First-principles data

We ran PW91 on Mo3Ni in Pm-3m (at the lattice parameters of Fe3Ni) and found that its calculated bandgap is 0.00 eV.
We ran DFT-LDA on a two-dimensional (2D) nanosheet of Cr2Te2P (remark: not the ground state) and found that its density of states within about 0.2 eV of the Fermi energy is 0.694 states/eV per atom, its electron spin polarization in an energy window around EF is 44.72 % and its maximum local spin moment is 2.326 μ_B.
We ran PET-MAD-S 1.6 (machine-learned potential) on Pb2SnHgTe4 in P4/mmm (under biaxial strain of +1.5% in the (110) plane) and found that its elastic strain energy is 4.054 meV/atom and its ⟨σ∥⟩ (tension positive) is 1.260 GPa.
We ran GGA-PBE on ScAlO3 in R32 (remark: doubtful) and found that its harmonic mean of the directional hole effective masses is 1.787 m0.
We ran PW91 on InGaAl2Sb4 in P-4m2 (remark: doubtful: it includes the strain energy of another functional's geometry) and found that its ΔEf is -0.16 eV per atom.
When Rb2AuAlF6 in Fm-3m is calculated with revPBE+D3(BJ), the mean atomic volume is 16.6 A^3/atom.
When ordered Cd0.5Hg0.5Te in P-4m2 is calculated with PET-OMat-S (machine-learned potential), the mean atomic volume is 36.7 A^3/atom.
When Ga2Se3 in P6122 (at 1.5 GPa) is calculated with PBE+D3, the calculated bandgap is 1.27 eV. When Ga2Se3 (phase not stated) at ambient pressure is measured, the band gap is 2.0 eV.
We ran MS2 on LiCu2SbI6 in P4/m and found that its calculated bandgap is 0.20 eV.
We ran GGA-PBE on CuInO2 in P4mm and found that its density of states within about 0.2 eV of the Fermi energy is 0.370 states/eV per atom and its Fermi-surface average of vF is 4.883 10⁵ m/s.
We ran GGA-PBEsol on WSi4C5 in R3m and found that its ΔEf is -0.04 eV per atom.
We ran r²SCAN on a two-dimensional (2D) nanosheet of SnO and found that its electron affinity (EA) is 2.75 eV.
When ordered CdS0.25Se0.5Te0.25 in P3m1 (under biaxial strain of +1.5% in the (0001) plane) is calculated with Stillinger-Weber (force field), the mean atomic volume is 29.0 A^3/atom.
We ran GGA-PBE on IrPdSi2 in Pmn21 and found that its crystallographic density Dx is 9.991 g/cc, its average distance from each atom to its closest neighbor is 2.412 angstrom, its lattice parameter along the a axis is 3.529 angstrom, its unit-cell edge length b is 5.480 angstrom, its c is 6.099 angstrom and its avg. NN distance at the Ir site (10 neighbors) is 2.657 angstrom.
When a sheet of MoSSe is calculated with GGA-PBEsol (remark: doubtful), the electron affinity (EA) is 4.32 eV.
When CdSnO2 in P4mm (at p = 3 GPa) is calculated with r2SCAN+rVV10, the mean atomic volume is 15.5 A^3/atom.